First-principles data

Crystal, Symmetry, Case, Functional, Volume [Å³ per atom]
SrMg2Hg2, I4/mmm, -, GGA-PBEsol, 25.8
La4Pt2Pd2As3P, #5, "biaxial ε∥ = -2%, (001) plane", GGA-PBEsol, 21.0
Ba2ZnSeO6, #166, -, PET-MAD-S 1.6 (machine-learned potential), 13.2
CrGaF6, #148, -, GGA-PBEsol, 11.7